Computed values

## Np2O2IBr in P4mm
r²SCAN+rVV10 results
minimum Np–O interatomic distance: 2.34 Å
minimum Np–Br interatomic distance: 3.21 Å
minimum Np–I interatomic distance: 3.38 Å

## NdEuCuS3 in Pnma
DFT-r2SCAN results
elastic tensor component C11: 128 GPa
elastic tensor component C12: 34.7 GPa
elastic tensor component C13: 54.3 GPa
elastic tensor component C22: 134 GPa
elastic tensor component C23: 48.5 GPa
elastic tensor component C33: 110 GPa

## La4RuPd in C2/c
DFT-r2SCAN results
average partial charge on lanthanum by Bader partitioning: 0.93 e
average partial charge on ruthenium by Bader partitioning: -1.93 e
average partial charge on palladium by Bader partitioning: -1.78 e

## GaZrBr7 in Pc
r²SCAN+rVV10 results
minimum Ga–Br interatomic distance: 2.27 Å
minimum Zr–Br interatomic distance: 2.48 Å

## Ni2Te3 in R-3c
DFT-r2SCAN results
Ni 3d PDOS per atom integrated over occupied states: 8.9
occupied Ni 3d band center relative to the Fermi level: -2.28 eV
Te 5s PDOS per atom integrated over occupied states: 1.9
occupied Te 5s band center relative to the Fermi level: -11.87 eV
Te 5p PDOS per atom integrated over occupied states: 4.2
occupied Te 5p band center relative to the Fermi level: -3.71 eV

## PbSbO(PO4) in P-1
DFT-r2SCAN results
energy spacing of the two uppermost valence bands: 0.78 eV

## Hf3O3N2 in Cmc21
DFT-r2SCAN results
G: 79.7 GPa
modulus of elasticity in tension: 210 GPa
Poisson coefficient: 0.32
ρ_calc: 9.07 g/cm3
bulk modulus: 192 GPa
A^U: 0.74

## CoRh4Ge2 in R-3m
DFT-r2SCAN results
average partial charge on cobalt by Bader partitioning: 0.47 e
average partial charge on rhodium by Bader partitioning: -0.36 e
average partial charge on germanium by Bader partitioning: 0.48 e

## Ag2CuCoF6 in P21/c
r²SCAN+U shifted to the HSE06 gap results
direct-transition absorption onset at α = 1 × 10⁴ cm⁻¹: 3.41 eV
calculated absorption threshold measured from the band-gap energy: 0.39 eV
direct-transition absorption onset at α = 10 × 10⁴ cm⁻¹: 3.93 eV
absorption coefficient at 589 nm from direct transitions: 0.00 per μm
maximum theoretical PV efficiency for a 0.5-micrometer-thick absorber (direct absorption only): 1.7 %

## Sr3In2Ge4 in C2/m
DFT-r2SCAN results
G: 28.2 GPa
modulus of elasticity in tension: 70.5 GPa
Poisson coefficient: 0.25
ρ_calc: 5.40 g/cm3
bulk modulus: 46.2 GPa
A^U: 0.68

## C10H8Cl2N2OSV in P-1
r²SCAN+rVV10 results
minimum H–C interatomic distance: 1.08 Å
minimum N–C interatomic distance: 1.34 Å
minimum V–O interatomic distance: 1.58 Å
minimum C–S interatomic distance: 1.78 Å
minimum V–Cl interatomic distance: 2.31 Å

## copper(II) tungstate (CuWO4) in P-1
DFT-r2SCAN results
electron band mass: 5.50 m0

## AgPtO2 in P2/m
DFT-r2SCAN results
Pugh ratio (K/G): 3.85
compressional wave velocity: 4.31 km/s
transverse acoustic velocity: 1.89 km/s
average sound velocity: 2.14 km/s
ΘD: 267 K
minimum lattice thermal conductivity κ_min: 0.79 W m-1 K-1

## BaMoO4Cl in C2/m
DFT-HSE06 results
calculated direct gap Eg^dir: 4.16 eV
calculated Eg^SOC: 4.04 eV

## Pd12Ag3Al in P4/mmm
DFT-r2SCAN results
ΔEf: -0.2 eV atom⁻¹

## VRuIr2 in P4/mmm
DFT-r2SCAN results
average partial charge on vanadium by Bader partitioning: 1.35 e
average partial charge on ruthenium by Bader partitioning: -0.06 e
average partial charge on iridium by Bader partitioning: -0.65 e

## YbZrSi2O7 in C2
DFT-r2SCAN results
minimum Si–O interatomic distance: 1.62 Å
minimum Zr–O interatomic distance: 2.09 Å
minimum Yb–O interatomic distance: 2.28 Å

## 6H-zinc(II) sulfide
r²SCAN + SOC results
Eg (r2SCAN+SOC): 2.71 eV
measured: band gap 3.84 eV (6H)

## KCuZrTe2Se in Cmcm
r²SCAN+rVV10 results
partial DOS of Cu 3d states at EF per eV and Cu atom: 0.010
partial DOS of Zr 4d states at EF per eV and Zr atom: 0.079
partial DOS of Te 5s states at EF per eV and Te atom: 0.00
partial DOS of Te 5p states at EF per eV and Te atom: 0.015
partial DOS of Se 4p states at EF per eV and Se atom: 0.011

## Yb2GeSe4 in P21/m
r²SCAN+rVV10 results
worst-axis resistivity scaling figure of merit ρ0 × λ: 440 ×10⁻¹⁶ Ω m²
spin polarisation of the current: 29 %

## Y5Rh3 in P4/ncc
DFT-r2SCAN results
minimum Y–Rh interatomic distance: 2.85 Å

## C14H14ClN3O in P-1
r²SCAN+rVV10 results
ΔEf: -0.2 eV atom⁻¹

## La3Fe4CmO12 in Pm
DFT-HSE06 results
calculated direct gap Eg^dir: 3.63 eV
calculated Eg^SOC: 3.37 eV

## KNa4F5 in C2/m
r²SCAN + SOC results
valence-band spin splitting Δv: 0.00 meV
valence-band spin-splitting constant: 0.00 eV Å
conduction-electron spin splitting: 0.00 meV
spin-splitting parameter α of the conduction band: 0.00 eV Å

## cubic perovskite thallium manganese trichloride
r²SCAN+U+rVV10 results
Pugh ratio (K/G): 2.03
compressional wave velocity: 3.75 km/s
transverse acoustic velocity: 2.04 km/s
average sound velocity: 2.28 km/s
ΘD: 233 K
minimum lattice thermal conductivity κ_min: 0.51 W m-1 K-1

## Li2MgBr4 in Cmmm
DFT-r2SCAN results
average partial charge on lithium by Bader partitioning: 0.91 e
average partial charge on magnesium by Bader partitioning: 1.71 e
average partial charge on bromine by Bader partitioning: -0.89 e

## Mg3Ni2In4 in C2/m
DFT-r2SCAN results
ΔEf: -0.1 eV atom⁻¹

## Y2Pt3CuSi4 in P-4m2
DFT-r2SCAN results
unscreened intraband plasma energy: 5.23 eV
unscreened plasma energy (minimum over polarisation directions): 4.21 eV
lowest plasmon frequency: 17.97 eV
−ε1/ε2 at 633 nm: 0.42
total solar absorptance of an opaque surface: 42 %
daylight transmission at 10 nm thickness: 43 %

## Ag3F in Pmm2
DFT-r2SCAN results
principal component of the electric field gradient at the fluorine site: 4.43 ×10²¹ V/m²
(Vxx − Vyy)/Vzz at the F site: 0.92

## CoVTe4 in Pmn21
r²SCAN+rVV10 results
Co 3d PDOS per atom integrated over occupied states: 8.0
occupied Co 3d band center relative to the Fermi level: -1.87 eV
V 3d PDOS per atom integrated over occupied states: 3.9
occupied V 3d band center relative to the Fermi level: -1.70 eV
Te 5s PDOS per atom integrated over occupied states: 1.9
occupied Te 5s band center relative to the Fermi level: -11.36 eV

## Sc4GaO in Cmcm
DFT-r2SCAN results
Im ε_inter at ħω = 3 eV: 11
Im ε_inter at ħω = 5 eV: 8.6

## Na2CrSnBr6 in P1
r²SCAN+U+rVV10 results
size of the spin moment per chromium atom with spin-orbit interaction included: 3.59 μB